Simulation summary

At the r2SCAN+rVV10 level, the etch step (*O)SiCl3 + HCl(g) + H2O(g) → *OH + H2O(g) + SiCl4(g) (HCl breaking the last Si-O back bond, with H2O as the proton's relay; once the site has reacted with 2 HCl) on amorphous SiO<sub>2</sub> surface bearing 4.1 OH per square nanometer (at the Si that starts bonded to O at 1.61, Cl at 2.01, Cl at 2.03 and Cl at 2.04 Å, whose 1.61 Å bond breaks, 1.45 nm² cell) (remark: not checked against measurements; a proton is already shared or passed in the adsorbed state; one patch of a glass that a learned potential made; one site of one small amorphous model; the surface is metastable, as it has a lower form) shows a total adsorption energy of the two co-adsorbed reactants (negative for exothermic adsorption) of -1.19 eV.